Computed values

Task: estimate the a collision-limit estimate on PBE0-D3(BJ) result for the gas-phase reaction Hf(NMe2)3(OiPr) → Hf(NMe2)3 + OiPr (remark: not checked against measurements).
Answer: log10 of an upper bound on the high-pressure rate constant in s⁻¹ (200 °C) -35.1, log10 of an upper bound on the high-pressure rate constant in s⁻¹ (300 °C) -25.6 and log10 of an upper bound on the high-pressure rate constant in s⁻¹ (400 °C) -18.9

Q: What does a collision-limit estimate on CCSD(T)//PBE0-D3(BJ) give for the gas-phase reaction TaF5 → TaF4 + F (remark: not checked against measurements)?
A: The log10 of an upper bound on the high-pressure rate constant in s⁻¹ (200 °C) is -46.7, the log10 of an upper bound on the high-pressure rate constant in s⁻¹ (300 °C) is -35.4 and the log10 of an upper bound on the high-pressure rate constant in s⁻¹ (400 °C) is -27.5.

Task: estimate the a collision-limit estimate on PBE0-D3(BJ) result for the gas-phase reaction Si(iBu)F3 → SiF3 + iBu (remark: not checked against measurements).
Answer: log10 of an upper bound on the high-pressure rate constant in s⁻¹ (200 °C) -23.9, log10 of an upper bound on the high-pressure rate constant in s⁻¹ (300 °C) -16.3 and log10 of an upper bound on the high-pressure rate constant in s⁻¹ (400 °C) -10.9

Task: estimate the a collision-limit estimate on CCSD(T)//PBE0-D3(BJ) result for the gas-phase reaction SnF(OH)3 → Sn(OH)3 + F (remark: not checked against measurements).
Answer: log10 of an upper bound on the high-pressure rate constant in s⁻¹ (200 °C) -35.5, log10 of an upper bound on the high-pressure rate constant in s⁻¹ (300 °C) -26.4 and log10 of an upper bound on the high-pressure rate constant in s⁻¹ (400 °C) -20.0

Task: estimate the a collision-limit estimate on ωB97M-V//PBE0-D3(BJ) result for the gas-phase reaction SbCl2(NEtMe) → SbCl2 + NEtMe (remark: not checked against measurements).
Answer: log10 of an upper bound on the high-pressure rate constant in s⁻¹ (200 °C) -5.8, log10 of an upper bound on the high-pressure rate constant in s⁻¹ (300 °C) -1.3 and log10 of an upper bound on the high-pressure rate constant in s⁻¹ (400 °C) 1.8

Task: estimate the a collision-limit estimate on ωB97M(2)//PBE0-D3(BJ) result for the gas-phase reaction GeF2(OH)2 → GeF(OH)2 + F (remark: not checked against measurements).
Answer: log10 of an upper bound on the high-pressure rate constant in s⁻¹ (200 °C) -41.0, log10 of an upper bound on the high-pressure rate constant in s⁻¹ (300 °C) -30.8 and log10 of an upper bound on the high-pressure rate constant in s⁻¹ (400 °C) -23.7

Task: estimate the a collision-limit estimate on ωB97M(2)//PBE0-D3(BJ) result for the gas-phase reaction TiCl3(OMe) → TiCl3 + OMe (remark: not checked against measurements).
Answer: log10 of an upper bound on the high-pressure rate constant in s⁻¹ (200 °C) -25.7, log10 of an upper bound on the high-pressure rate constant in s⁻¹ (300 °C) -17.9 and log10 of an upper bound on the high-pressure rate constant in s⁻¹ (400 °C) -12.5

Task: estimate the a collision-limit estimate on CCSD(T)//PBE0-D3(BJ) result for the gas-phase reaction Sn(dmae)2 → Sn(dmae) + dmae (dmae: 2-dimethylaminoethoxo) (remark: not checked against measurements).
Answer: log10 of an upper bound on the high-pressure rate constant in s⁻¹ (200 °C) -23.3, log10 of an upper bound on the high-pressure rate constant in s⁻¹ (300 °C) -15.5 and log10 of an upper bound on the high-pressure rate constant in s⁻¹ (400 °C) -10.0

Q: What does a collision-limit estimate on CCSD(T)//PBE0-D3(BJ) give for the gas-phase reaction ZnCl2 → ZnCl + Cl (remark: not checked against measurements)?
A: The log10 of an upper bound on the high-pressure rate constant in s⁻¹ (200 °C) is -30.6, the log10 of an upper bound on the high-pressure rate constant in s⁻¹ (300 °C) is -22.3 and the log10 of an upper bound on the high-pressure rate constant in s⁻¹ (400 °C) is -16.5.

Q: What does a collision-limit estimate on CCSD(T)//PBE0-D3(BJ) give for the gas-phase reaction HfCp(NMe2)3 → Hf(NMe2)3 + Cp (remark: not checked against measurements)?
A: The log10 of an upper bound on the high-pressure rate constant in s⁻¹ (200 °C) is -26.4, the log10 of an upper bound on the high-pressure rate constant in s⁻¹ (300 °C) is -18.3 and the log10 of an upper bound on the high-pressure rate constant in s⁻¹ (400 °C) is -12.6.

Q: What does a collision-limit estimate on ωB97M(2)//PBE0-D3(BJ) give for the gas-phase reaction Ni(triaz)2 → Ni(triaz) + triaz (triaz: 1,3-diisopropyltriazenido) (remark: not checked against measurements; a ground state's spin is unsure)?
A: The log10 of an upper bound on the high-pressure rate constant in s⁻¹ (200 °C) is -18.8, the log10 of an upper bound on the high-pressure rate constant in s⁻¹ (300 °C) is -11.7 and the log10 of an upper bound on the high-pressure rate constant in s⁻¹ (400 °C) is -6.7.

Q: What does a collision-limit estimate on r2SCAN-D4//PBE0-D3(BJ) give for the gas-phase reaction Sr(NMe2)2 → Sr(NMe2) + NMe2 (remark: not checked against measurements)?
A: The log10 of an upper bound on the high-pressure rate constant in s⁻¹ (200 °C) is -6.3, the log10 of an upper bound on the high-pressure rate constant in s⁻¹ (300 °C) is -1.9 and the log10 of an upper bound on the high-pressure rate constant in s⁻¹ (400 °C) is 1.2.

Task: estimate the a collision-limit estimate on CCSD(T)//PBE0-D3(BJ) result for the gas-phase reaction SbHCl2 → SbCl2 + H (remark: not checked against measurements).
Answer: log10 of an upper bound on the high-pressure rate constant in s⁻¹ (200 °C) -12.1, log10 of an upper bound on the high-pressure rate constant in s⁻¹ (300 °C) -7.2 and log10 of an upper bound on the high-pressure rate constant in s⁻¹ (400 °C) -3.7

Task: estimate the a collision-limit estimate on PBE0-D3(BJ) result for the gas-phase reaction Ir(thd)(cod) → Ir(cod) + thd (cod: 1,5-cyclooctadiene, thd: 2,2,6,6-tetramethyl-3,5-heptanedionato) (remark: not checked against measurements).
Answer: log10 of an upper bound on the high-pressure rate constant in s⁻¹ (200 °C) -31.9, log10 of an upper bound on the high-pressure rate constant in s⁻¹ (300 °C) -22.3 and log10 of an upper bound on the high-pressure rate constant in s⁻¹ (400 °C) -15.6

Task: estimate the a collision-limit estimate on PBE0-D3(BJ) result for the gas-phase reaction TaF5(NMe3) → TaF5 + NMe3 (remark: not checked against measurements).
Answer: log10 of an upper bound on the high-pressure rate constant in s⁻¹ (200 °C) 4.1, log10 of an upper bound on the high-pressure rate constant in s⁻¹ (300 °C) 6.5 and log10 of an upper bound on the high-pressure rate constant in s⁻¹ (400 °C) 8.1

Q: What does a collision-limit estimate on ωB97M-V//PBE0-D3(BJ) give for the gas-phase reaction Al(nPr)Cl2 → AlCl2 + nPr (remark: not checked against measurements)?
A: The log10 of an upper bound on the high-pressure rate constant in s⁻¹ (200 °C) is -18.2, the log10 of an upper bound on the high-pressure rate constant in s⁻¹ (300 °C) is -11.6 and the log10 of an upper bound on the high-pressure rate constant in s⁻¹ (400 °C) is -7.0.

Task: estimate the a collision-limit estimate on ωB97M(2)//PBE0-D3(BJ) result for the gas-phase reaction MnCl(CO)5 → Mn(CO)5 + Cl (remark: not checked against measurements).
Answer: log10 of an upper bound on the high-pressure rate constant in s⁻¹ (200 °C) -16.4, log10 of an upper bound on the high-pressure rate constant in s⁻¹ (300 °C) -10.5 and log10 of an upper bound on the high-pressure rate constant in s⁻¹ (400 °C) -6.4

Task: estimate the a collision-limit estimate on PBE0-D3(BJ) result for the gas-phase reaction ZnMe2(NH3) → ZnMe2 + NH3 (remark: not checked against measurements).
Answer: log10 of an upper bound on the high-pressure rate constant in s⁻¹ (200 °C) 12.3, log10 of an upper bound on the high-pressure rate constant in s⁻¹ (300 °C) 12.7 and log10 of an upper bound on the high-pressure rate constant in s⁻¹ (400 °C) 13.1

Task: estimate the a collision-limit estimate on PBE0-D3(BJ) result for the gas-phase reaction ZrHCl3 → ZrCl3 + H (remark: not checked against measurements).
Answer: log10 of an upper bound on the high-pressure rate constant in s⁻¹ (200 °C) -14.2, log10 of an upper bound on the high-pressure rate constant in s⁻¹ (300 °C) -8.9 and log10 of an upper bound on the high-pressure rate constant in s⁻¹ (400 °C) -5.2

Q: What does a collision-limit estimate on ωB97M(2)//PBE0-D3(BJ) give for the gas-phase reaction [Sc(iPr)3]2 → 2 Sc(iPr)3 (remark: not checked against measurements)?
A: The log10 of an upper bound on the high-pressure rate constant in s⁻¹ (200 °C) is -0.9, the log10 of an upper bound on the high-pressure rate constant in s⁻¹ (300 °C) is 2.9 and the log10 of an upper bound on the high-pressure rate constant in s⁻¹ (400 °C) is 5.6.

Q: What does a collision-limit estimate on PBE0-D3(BJ) give for the gas-phase reaction InMe2(OtBu) → InMe2 + OtBu (remark: not checked against measurements)?
A: The log10 of an upper bound on the high-pressure rate constant in s⁻¹ (200 °C) is -15.8, the log10 of an upper bound on the high-pressure rate constant in s⁻¹ (300 °C) is -9.6 and the log10 of an upper bound on the high-pressure rate constant in s⁻¹ (400 °C) is -5.3.

Task: estimate the a collision-limit estimate on ωB97M(2)//PBE0-D3(BJ) result for the gas-phase reaction MnCp(CO)2(py) → MnCp(CO)2 + pyridine (py: pyridine) (remark: not checked against measurements; far from the other functionals; a ground state's spin is unsure).
Answer: log10 of an upper bound on the high-pressure rate constant in s⁻¹ (200 °C) -3.7, log10 of an upper bound on the high-pressure rate constant in s⁻¹ (300 °C) 0.5 and log10 of an upper bound on the high-pressure rate constant in s⁻¹ (400 °C) 3.5

Q: What does a collision-limit estimate on ωB97M(2)//PBE0-D3(BJ) give for the gas-phase reaction Mg(OEt)2 → Mg(OEt) + OEt (remark: not checked against measurements)?
A: The log10 of an upper bound on the high-pressure rate constant in s⁻¹ (200 °C) is -22.8, the log10 of an upper bound on the high-pressure rate constant in s⁻¹ (300 °C) is -15.5 and the log10 of an upper bound on the high-pressure rate constant in s⁻¹ (400 °C) is -10.3.

Q: What does a collision-limit estimate on ωB97M(2)//PBE0-D3(BJ) give for the gas-phase reaction Sn(iPr-fmd)2 → Sn(iPr-fmd) + iPr-fmd (iPr-fmd: N,N'-diisopropylformamidinato) (remark: not checked against measurements)?
A: The log10 of an upper bound on the high-pressure rate constant in s⁻¹ (200 °C) is -13.5, the log10 of an upper bound on the high-pressure rate constant in s⁻¹ (300 °C) is -7.4 and the log10 of an upper bound on the high-pressure rate constant in s⁻¹ (400 °C) is -3.1.

Q: What does a collision-limit estimate on CCSD(T)//PBE0-D3(BJ) give for the gas-phase reaction Cu(nacnac)(vtms) → Cu(nacnac) + SiMe3(vinyl) (nacnac: N,N'-dimethyl-2,4-pentanediiminato, vtms: vinyltrimethylsilane) (remark: not checked against measurements)?
A: The log10 of an upper bound on the high-pressure rate constant in s⁻¹ (200 °C) is 3.3, the log10 of an upper bound on the high-pressure rate constant in s⁻¹ (300 °C) is 6.3 and the log10 of an upper bound on the high-pressure rate constant in s⁻¹ (400 °C) is 8.3.

Task: estimate the a collision-limit estimate on r2SCAN-D4//PBE0-D3(BJ) result for the gas-phase reaction [CaEt2]2 → 2 CaEt2 (remark: not checked against measurements).
Answer: log10 of an upper bound on the high-pressure rate constant in s⁻¹ (200 °C) -6.9, log10 of an upper bound on the high-pressure rate constant in s⁻¹ (300 °C) -2.3 and log10 of an upper bound on the high-pressure rate constant in s⁻¹ (400 °C) 0.9

Task: estimate the a collision-limit estimate on CCSD(T)//PBE0-D3(BJ) result for the gas-phase reaction Hf(nBu)(NMe2)3 → Hf(NMe2)3 + nBu (remark: not checked against measurements).
Answer: log10 of an upper bound on the high-pressure rate constant in s⁻¹ (200 °C) -14.6, log10 of an upper bound on the high-pressure rate constant in s⁻¹ (300 °C) -8.5 and log10 of an upper bound on the high-pressure rate constant in s⁻¹ (400 °C) -4.2

Task: estimate the a collision-limit estimate on CCSD(T)//PBE0-D3(BJ) result for the gas-phase reaction BH3(PMe3) → BH3 + PMe3 (remark: not checked against measurements).
Answer: log10 of an upper bound on the high-pressure rate constant in s⁻¹ (200 °C) 0.4, log10 of an upper bound on the high-pressure rate constant in s⁻¹ (300 °C) 3.3 and log10 of an upper bound on the high-pressure rate constant in s⁻¹ (400 °C) 5.4

Task: estimate the a collision-limit estimate on ωB97M(2)//PBE0-D3(BJ) result for the gas-phase reaction GeCl3(OiPr) → GeCl3 + OiPr (remark: not checked against measurements).
Answer: log10 of an upper bound on the high-pressure rate constant in s⁻¹ (200 °C) -21.9, log10 of an upper bound on the high-pressure rate constant in s⁻¹ (300 °C) -14.6 and log10 of an upper bound on the high-pressure rate constant in s⁻¹ (400 °C) -9.5

Q: What does a collision-limit estimate on ωB97M(2)//PBE0-D3(BJ) give for the gas-phase reaction SeMeBr → SeMe + Br (remark: not checked against measurements)?
A: The log10 of an upper bound on the high-pressure rate constant in s⁻¹ (200 °C) is -7.9, the log10 of an upper bound on the high-pressure rate constant in s⁻¹ (300 °C) is -3.8 and the log10 of an upper bound on the high-pressure rate constant in s⁻¹ (400 °C) is -0.9.

Q: What does a collision-limit estimate on ωB97M-V//PBE0-D3(BJ) give for the gas-phase reaction WCl5(SMe) → WCl5 + SMe (remark: not checked against measurements; unsure, as CCSD(T) disagrees; spin-orbit coupling is treated only roughly)?
A: The log10 of an upper bound on the high-pressure rate constant in s⁻¹ (200 °C) is 6.2, the log10 of an upper bound on the high-pressure rate constant in s⁻¹ (300 °C) is 8.3 and the log10 of an upper bound on the high-pressure rate constant in s⁻¹ (400 °C) is 9.8.

Q: What does a collision-limit estimate on CCSD(T)//PBE0-D3(BJ) give for the gas-phase reaction TiMe(OMe)3 → Ti(OMe)3 + Me (remark: not checked against measurements)?
A: The log10 of an upper bound on the high-pressure rate constant in s⁻¹ (200 °C) is -6.8, the log10 of an upper bound on the high-pressure rate constant in s⁻¹ (300 °C) is -2.1 and the log10 of an upper bound on the high-pressure rate constant in s⁻¹ (400 °C) is 1.2.